1. Bi₂Au₄O₅ (space group Pnna): B3LYP formation energy per atom -0.52 eV atom⁻¹
2. Li₂PtSb (space group F-43m): r2SCAN meta-GGA formation energy per atom -0.73 eV atom⁻¹
3. AgCdGaTe₃ (space group Cm): r²SCAN+rVV10 formation energy per atom -0.35 eV atom⁻¹
4. Cu₃(AsO₄)₂ (space group P-1): HSE06 hybrid DFT formation energy per atom -1.05 eV atom⁻¹; vs observed: Cu3(AsO4)2 (P21/c): formation enthalpy = -1.2139 eV/atom (298 K)
5. X2-Sc₂SiO₅: PBE0 formation energy per atom -3.45 eV atom⁻¹
6. Mg₃In₂S₆ (space group C2): r2SCAN meta-GGA formation energy per atom -1.22 eV atom⁻¹
7. Ti₂TaSn (space group Fm-3m): r2SCAN meta-GGA formation energy per atom -0.22 eV atom⁻¹
8. KAg₄Te₃ (space group P4/mmm): r2SCAN meta-GGA formation energy per atom -0.34 eV atom⁻¹
9. CaMg₄Ga₂ (space group P4₂/mnm): r2SCAN meta-GGA formation energy per atom -0.24 eV atom⁻¹
10. Nb₃Se₂ (space group I4/mmm): vdW-DF3-opt2 formation energy per atom -0.62 eV atom⁻¹
11. CaAs₂O₆ (space group P-31m): optB86b-vdW formation energy per atom -1.92 eV atom⁻¹
12. Cu₃SiS₄ (space group Pmn2₁): HSE06 hybrid DFT formation energy per atom -0.50 eV atom⁻¹
13. Pa₃Ge (space group Pm-3m): r2SCAN meta-GGA formation energy per atom -0.32 eV atom⁻¹
14. GaHf23N12 (space group Pmm2): DFT (PBEsol) formation energy per atom -1.26 eV atom⁻¹
15. Tb₄Ag₄Al₈H (space group P2), without spin polarization: r2SCAN meta-GGA formation energy per atom -0.41 eV atom⁻¹
16. K₂Ga₄O₇ (space group P-31m): r2SCAN meta-GGA formation energy per atom -2.07 eV atom⁻¹
17. LaFe₃Al₂ (space group Cmmm): r2SCAN meta-GGA formation energy per atom -0.16 eV atom⁻¹
18. Sr2Bi2Se5 (space group Pnma): r²SCAN+rVV10 formation energy per atom -1.27 eV atom⁻¹
19. LiSn4Te5 (space group C2/m): r²SCAN+rVV10 formation energy per atom -0.40 eV atom⁻¹
20. ZrV₃C (space group Pnma): r2SCAN meta-GGA formation energy per atom -0.32 eV atom⁻¹
21. FeTa2S6 (space group C2/m): r²SCAN+rVV10 formation energy per atom -0.93 eV atom⁻¹
22. MnCoAl₂ (space group Fm-3m), without spin polarization: r2SCAN meta-GGA formation energy per atom -0.15 eV atom⁻¹
23. Ca₃GaO (space group Pm-3m): r²SCAN+rVV10 formation energy per atom -1.54 eV atom⁻¹
24. ZrNi3Ge2 (space group C2/m): DFT (PBEsol) formation energy per atom -0.60 eV atom⁻¹